DFT results

Pb7Ni8SiI8O48 (space group P1)
functional: HSE06
formation energy: -0.73 eV/atom